Computed values

compound & space group & system & method & remark & result \\
\hline
In2AuTi & P4/mmm & neutral missing Ti atom (v_Ti), 32-atom cell & v2-sregTM & - & DOS within ~0.4 eV of EF 0.562 states/eV per atom \\
AuLaS2 & R-3m & Pt on the Au site (Pt_Au), 1 in 7 & HSE06 & doubtful & calculated largest energy gap near the Fermi level 1.551 eV \\
Al4B3As7 & Imm2 & Sn on the B site (Sn_B) (site 2 of 2), 1 in 6 & HSE06 & - & calculated largest energy gap near the Fermi level 1.254 eV; calculated HOMO-LUMO gap 0.000 eV \\
CdZnS2 & Pna21 & (010) surface, 11.9 Å film & vdW-DF2 & doubtful: it includes the strain energy of another functional's geometry & surface formation energy 0.44 J/m^2 \\
Cu2Hf (110) & I4/mmm & 11.5 Å film & PBEsol & - & work function φ 4.43 eV \\
orthorhombic MgSiN2 & - & Sb on the Mg site (Sb_Mg), 1 in 8 & HSE06 & - & energy of substitution 6.86 eV \\
ZrPtGe & P63mc & (11-20) surface, 6.4 Å film & SevenNet-0 (machine-learned potential) & - & surface formation energy 1.18 J/m^2 \\
RuNb8 & - & film with its surfaces parallel to the (101) planes, about 9 Å thick ({310} on the underlying cubic axes) & HSE06 & doubtful: this k-mesh is coarse for a metal & work function φ 3.55 eV \\